With ωB97X-D3(BJ), we obtain for gaseous InH2(NHMe)⁻ (doublet, anion of: dihydrido(methylamido)indium) a Hirshfeld partial charge on indium of -0.10 e, a Hirshfeld charge on each terminal H atom bonded to the central In of -0.23 e, a Hirshfeld charge on the methylamido ligand of -0.45 e, a Hirshfeld spin density on In of 0.76, a Hirshfeld spin population per terminal H on the central In of 0.07 and a Hirshfeld spin population on the methylamido ligand of 0.11.

With ωB97X-D3(BJ), we obtain for gaseous InMe(dmp)⁻ (singlet, anion of: (3-dimethylaminopropyl)(methyl)indium) a Hirshfeld partial charge on indium of -0.16 e, a net Hirshfeld charge on the Me ligand of -0.42 e and a Hirshfeld charge on the 3-dimethylaminopropyl ligand of -0.42 e.

With ωB97X-D3(BJ), we obtain for gaseous InCl(OH)⁻ (singlet, anion of: chloro(hydroxo)indium) a Hirshfeld partial charge on indium of -0.01 e, a Hirshfeld partial charge on chlorine of -0.54 e and a hydroxo ligand Hirshfeld charge q(OH) of -0.46 e.

With ωB97X-D3(BJ), we obtain for gaseous InCl3(CO)⁺ (doublet, cation of: carbonyltrichloroindium) a Hirshfeld partial charge on indium of 0.73 e, a minimum Hirshfeld charge on a single Cl atom of -0.10 e, a most positive Hirshfeld charge on a single Cl atom of 0.05 e, a Hirshfeld charge of the carbonyl ligand of 0.26 e, a Hirshfeld spin density on In of 0.01 and a minimum stockholder (Hirshfeld) spin population at an individual Cl atom of 0.00.

Calculations on gaseous InEtCl2 (name: dichloro(ethyl)indium) with ωB97X-D3(BJ) yield a Hirshfeld partial charge on indium of 0.63 e, a Hirshfeld charge of the ethyl ligand of -0.08 e and a Hirshfeld charge q(Cl) per atom of -0.28 e.

Calculations on gaseous InH(NH3)⁻ (doublet, in loosely held pieces, anion of: amminehydridoindium) with ωB97X-D3(BJ) yield a Hirshfeld partial charge on indium of -0.66 e and a Hirshfeld spin density on In of 0.93.

With ωB97X-D3(BJ), we obtain for gaseous InCl(OMe)⁺ (singlet, cation of: chloro(methoxo)indium) a Hirshfeld partial charge on indium of 1.08 e, a Hirshfeld partial charge on chlorine of -0.03 e and a Hirshfeld partial charge on the methoxido ligand of -0.06 e.

Calculations on gaseous InCl2(OEt)⁺ (doublet, cation of: dichloro(ethoxo)indium) with ωB97X-D3(BJ) (remark: the ion is at best metastable) yield a Hirshfeld partial charge on indium of 0.82 e, a Hirshfeld charge q(Cl) per atom of -0.10 e, a Hirshfeld partial charge of the ethoxo group of 0.38 e, a Hirshfeld spin density on In of 0.01, a Hirshfeld spin on each Cl of 0.00 and a sum of Hirshfeld atomic spin populations over the ethoxide ligand of 0.98.